DFT results

r²SCAN gives an O vacancy in amorphous In-Ga-Zn oxide (In:Ga:Zn = 2:1:2) (remark: a learned potential made the glass; not checked against measurements) a σ(Em) for long-range migration from the deepest site, over samples, q = +2 of 0.13 eV.
HSE06 predicts that interstitial H in amorphous In-Hf oxide (In:Hf = 5:1) (remark: a learned potential made the glass; the activation energy is too high, to judge by measurements on In-Ga-Zn oxides) has a σ(Em) for long-range migration from the deepest site, over samples, q = +1 of 0.15 eV.